BaSrZnP2 (space group Cmc21), (100) surface, 4.2 Å film; HSE06; ionization potential: 2.80 eV
La₂ZnIrO₆ (010) (space group P2₁/c, no. 14), 11.5 Å film; r²SCAN; ionization potential: 4.67 eV
ordered InP₀.₂₅Sb₀.₇₅ (112̄0) (space group R3m, no. 160), 4.5 Å film; r²SCAN; ionization potential: 5.15 eV
full-Heusler Sr₂AuBi (110), 13.9 Å film; mTASK; ionization potential: 2.67 eV